Calculated properties

## tetragonal GeSi2N4 (I-42d), neutral vacant germanium site, 28-atom simulation cell
GGA-PBE results
calculated widest gap near the Fermi level: 2.239 eV
calculated gap between filled and empty levels: 0.000 eV

## rhombohedral Ta2NbN3 (R32)
PET-OMAD-S (machine-learned potential) results
volume: 11 Å³/atom